formula  case  theory  remark  result
hydroxyl-covered monoclinic ZrO$_2$(001) with a bridging OH density of 7.5 × 10¹⁴ cm⁻²  surface O atom (bonded to H and 2 Zr, and to Hf of the adsorbate; 0.2 Å above the adsorbate-free surface's top heavy atom) beside the adsorbed product of the step O-Hf(C5H5)(NMe2)2* + H2O → O-Hf(C5H5)(NMe2)(OH)* + HNMe2 (earlier: HfCp(NMe2)3 binds at O-H and loses NMe2 as HNMe2), at a coverage of 0.93/nm²  HSE06 ΔSCF on r2SCAN+rVV10 geometries  its lab check passed, but had no case like this; the product may have lower forms  O 1s core ionization energy (relative to the vacuum level of the surface with no adsorbate, calibrated using one experimental peak) 537.30 eV; XPS chemical shift of O 1s from the substrate component 2.25 eV
HfO$_2$($\bar{1}$11) (monoclinic, clean surface)  surface O atom (bonded to 2 Hf, and to Si of the adsorbate; level with the adsorbate-free surface's top heavy atom) beside intact adsorbed SiH3(NiPr2), at a coverage of 0.76/nm²  r2SCAN ΔSCF on r2SCAN+rVV10 geometries  its lab check passed, but had no case like this; at best metastable, as a reacted form is lower  O 1s core ionization energy (relative to the vacuum level of the surface with no adsorbate, calibrated using one experimental peak) 535.20 eV; XPS chemical shift of O 1s from the substrate component -0.29 eV; O 1s initial-state shift vs. the substrate line -0.62 eV; final-state term of ΔE$_B$(O 1s) relative to the substrate peak 0.33 eV
α-cristobalite SiO$_2$ (101) with silanol number α$_{OH}$ = 4.9 nm⁻² (single silanols)  O atom (in C5CrO5; bonded to C; accepting an H bond from O; one of 4 alike) of the adsorbed product of the step Cr(CO)6 → Cr(CO)5* + CO, at a coverage of 0.61/nm²  HSE06 ΔSCF on r2SCAN+rVV10 geometries  its lab check passed, but had no case like this; the product may have lower forms  O 1s core ionization energy (relative to the vacuum level of the surface with no adsorbate, calibrated using one experimental peak) 538.82 eV; XPS chemical shift of O 1s from the substrate component 0.87 eV